Computed values

When the decomposition of Si3H8* to SiH3SiH2* + SiH3* on Si-covered Ru/Si-terminated RuSi(110) (CsCl structure type) at 14.4 Si/nm² (surface cell area 0.97 nm²) is calculated with r2SCAN+rVV10//rev-vdW-DF2 (remark: the same calculation in rev-vdW-DF2 missed its lab check on clean surfaces' barriers), the Ea from the adsorbed reactant is 1.13 eV and the transition-state level on the energy profile, with the gas-phase reactant as zero is 0.61 eV.
We ran r2SCAN+rVV10//rev-vdW-DF2 on the CH3NH2* → CH3NH* + H* step on a η2-CuAl(001) slab with Al/Cu termination, Miller indices referred to axes b < c < a (remark: the same calculation in rev-vdW-DF2 missed its lab check) and found that its Ea from the adsorbed reactant is 1.22 eV and its transition-state level on the energy profile, with the gas-phase reactant as zero is -0.25 eV.